First-principles data

crystal; symmetry; system; theory; remark; result
VRuIrGa; F-43m; (110) surface, 6.4 Å film; DFT (r2SCAN); -; net spin moment 0.00 Bohr magnetons per atom
Cd2Zn3STe4; R3m; (11-20) surface, 8.6 Å film; Stillinger-Weber (force field); -; surface energy γ 0.60 J m⁻²
SrPbHf2O6 (strontium lead hafnium oxide); Cm, no. 8; -; SCAN; -; average electron effective mass 0.64 m_e
strontium nickelate (SrNiO3); Pnma, no. 62; (001) slab, slab thickness = 5.3 Å; hybrid DFT (HSE06); -; electron affinity χ 5.05 eV
Ca3AuIn3Ge2 (calcium gold indium germanide); P-62m, no. 189; -; PET-MAD-S 1.6 (machine-learned potential); -; "shear modulus (VRH average) 38.41 GPa; aggregate Young's modulus Y (VRH) 93.47 GPa; elastic tensor component C11 101.5 GPa; elastic tensor component C12 32.03 GPa; elastic tensor component C13 29.17 GPa; elastic tensor component C33 111.9 GPa"
Co3Ga intermetallic; Fm-3m, no. 225; point defect Ir_Co (next to 8 Co), substituted fraction x = 1/24; DFT (r2SCAN); doubtful; total spin moment ms of the cell 38.63 μ_B
Ta2Al intermetallic; -; thin film exposing the (101) face, approximately 10 Å thick, with Co on the outermost Al sites; hybrid DFT (HSE06); -; E_vac − EF 4.30 eV
SrPb2F6 (strontium lead fluoride); Immm, no. 71; (001) slab, slab thickness = 12.4 Å; HLE16; -; IP 7.88 eV
PdAu4Ag3 intermetallic; I4/mmm, no. 139; -; r2SCAN+SOC; doubtful: it includes the strain energy of another functional's geometry; E_form -0.10 eV atom⁻¹
SrPd2S4 (strontium palladium sulfide); P21/m, no. 11; neutral point defect S_Pd (site 1 of 2), 28-site supercell; hybrid DFT (HSE06); -; "computed max. energy gap near EF 1.389 eV; computed occupied-unoccupied gap 1.389 eV"
Ga2CdSe2Te2; C2, no. 5; -; hybrid DFT (HSE06); -; "unit cell dimension a 8.394 Å; lattice constant b 11.29 Å; cell length c 5.987 Å"
YFBr2; Immm, no. 71; atomically thin sheet, 1-layer slab; DFT (r2SCAN); -; electron affinity χ 3.51 eV